formula & symmetry & system & theory & remark & result \\
\hline
berthierite (FeSb2S4) & Pnma & +1.2% biaxial strain in the (001) plane & PBE0 & - & theoretical E_g^dir 2.627 eV \\
hafnium tin sulfide (HfSnS4) & P-3m1, #164 & -0.8% biaxial strain in the (0001) plane & PBE+D3(BJ) & - & theoretical E_g^dir 1.566 eV \\
intermetallic Fe3Co2Ni & P-3m1, #164 & - & EAM (force field) & - & stiffness matrix element C44 52.95 GPa; ν_H 0.342; polycrystalline longitudinal elastic wave velocity v_l 5.439 km/s; polycrystalline transverse sound velocity 2.667 km/s; Θ_D (elastic) 396.0 K \\
intermetallic Fe2CoPt & Amm2, #38 & +3% uniaxial strain along [001] & AM05 & - & D(E) averaged from about 0.4 eV below to about 0.4 eV above E_F 1.026 states/eV per atom; electron spin polarization in an energy window around E_F -57.75 %; maximum site-projected spin moment 2.844 μB \\
SnGeSiO6 & P2 & - & MACE-MPA-0 (machine-learned potential) & - & wavenumber of the lowest-lying optical phonon at the Brillouin zone centre (negative if imaginary) -97.52 1/cm \\
Gd4AgCoO8 & Cmmm & - & PBE+U & - & maximum site-projected spin moment 6.860 μB \\
Cs2Na2Sb2O5 & Cm & +1% biaxial strain in the (010) plane & PBE & - & total energy per atom referenced to zero strain 0.328 meV atom⁻¹; average in-plane normal stress (+ tensile, − compressive) 0.321 GPa \\
ordered In0.4Al0.6As & R3m, #160 & -4.5% biaxial strain in the (0001) plane & PBEsol & - & harmonic mean of the directional hole effective masses 0.144 m_0; total energy per atom referenced to zero strain 46.93 meV atom⁻¹; average in-plane normal stress (+ tensile, − compressive) -7.060 GPa \\
zirconium silicate & F-43m, #216 & on the lattice of GeSiO4 & PBEsol & - & stiffness matrix element C11 203.2 GPa; stiffness matrix element C12 245.0 GPa; stiffness matrix element C44 -60.16 GPa \\
VSnS4 & P2/m & - & PBE+D3(BJ) & not the ground state & minimum distance from V to its nearest neighbors 2.375 Å; maximum first-shell bond length around vanadium 2.393 Å \\
zirconium tin sulfide (ZrSn3S8) & R-3m, #166 & -3% uniaxial strain along [0001] & PBE & - & electron effective mass m* 0.30 m_0 \\
ordered NbTe1.5Se0.5 & - & nanosheet, on the lattice of Hf2Te3Se & HSEsol & - & theoretical energy gap 0.00 eV \\